* cubic Pa3Sb4 (110) surface (I-43d), terminated by Pa over Sb: r²SCAN+rVV10 work function 3.15 eV
* defect zinc-blende Si3P4 (110) surface, terminated by SiP2 over P: r²SCAN work function 5.22 eV
* D03 Ta3W (110) surface (Fm-3m), terminated by Ta3W over Ta3W: r²SCAN work function 4.83 eV
* gersdorffite-P213 (NiAsS), (110) surface, terminated by S over Ni2AsS: r²SCAN work function 5.42 eV
* orthorhombic Zr3NiO (021) surface (Cmcm), terminated by a half-occupied layer of Zr over O: r²SCAN work function 3.65 eV
* tetragonal Sc5Ir4Si10 (110) surface (P4/mbm), terminated by 2 Si over ScSi4: r²SCAN work function 4.49 eV
* tetragonal PrPd2Si2 (101) surface (I4/mmm), terminated by Pr over Pd: r²SCAN work function 2.17 eV
* Sc2RuInC (P4/mmm), (100) surface, ending in ScIn over ScRuC: r²SCAN work function 3.94 eV